Calculated properties

- 4H-SiC, chlorine–phosphorus defect pair (Cl_C–P_Si), 4H polytype, charge -1, spin 1/2, on the hexagonal site of C and the quasi-cubic site of Si, about C1 symmetry, nucleus: C with 4 Si at 1.84 to 1.89 Å, 1.84 Å from the atom with the most spin: DD-PBE0 on HSE06 geometries net spin on the atom (in its Voronoi cell) 0.034 electrons
- m-HfO2, calcium–nitrogen defect pair (Ca_Hf–N_O), charge 0, spin 1/2, on the O site with 3 Hf at a mean 2.08 Å, about C1 symmetry, nucleus: Hf with 7 O at 2.07 to 2.24 Å and 1 N at 2.28 Å, 2.28 Å from the atom with the most spin: DD-PBE0 on HSE06 geometries net spin on the atom (in its Voronoi cell) -0.009 electrons